We ran ωB97X-D3(BJ) on the activated complex in the gas-phase protolytic reaction between Nb(CH3O)Cl4 and CH3OH that yields Nb(CH3O)2Cl3 and HCl (singlet pathway) and found that its r_H–Cl (forming bond) is 1.41 Å and its forming-bond H-Cl Mayer BO is 0.70.

When the activated complex in the gas-phase protolytic reaction between SiH2ClOCH3 and CH3OH that yields SiH2(OCH3)2 and HCl (singlet pathway) is calculated with ωB97X-D3(BJ), the r_H–Cl (forming bond) is 1.85 Å and the forming-bond H-Cl Mayer BO is 0.28.

When the gas-phase reaction RhCl(CO)2 + CH3CH2OH → Rh(CH3CH2O)(CO)2 + HCl is calculated with ωB97X-D3(BJ), the new H–Cl bond length in the second product is 1.28 Å and the MBO of the newly formed H–Cl bond in product 2 is 0.99.

We ran ωB97X-D3(BJ) on the transition state of the gas-phase protolysis Ta(OH)3Cl2 + H2O → Ta(OH)4Cl + HCl (singlet path) and found that its r_H–Cl (forming bond) is 1.36 Å and its forming-bond H-Cl Mayer BO is 0.78.

We ran ωB97X-D3(BJ) on the transition state of the gas-phase protolysis SnH2Cl2 + H2 → SnH3Cl + HCl (singlet path) and found that its r_H–Cl (forming bond) is 1.67 Å and its forming-bond H-Cl Mayer BO is 0.34.

We ran ωB97X-D3(BJ) on the post-reaction complex for the gas-phase silyl transfer RhCl3 + SiHCl3 → Rh(SiCl3)Cl2 + HCl (S = 0) and found that its d(H–Cl) for the bond formed by the reaction is 1.30 Å and its hydrogen-chlorine bond order from Mayer analysis for the bond that the reaction forms is 0.90.

We ran ωB97X-D3(BJ) on the gas-phase silylation TS for VCl4 + SiH4 → V(SiH3)Cl3 + HCl (along the doublet reaction coordinate) and found that its r_H–Cl (forming bond) is 1.48 Å and its forming-bond H-Cl Mayer BO is 0.49.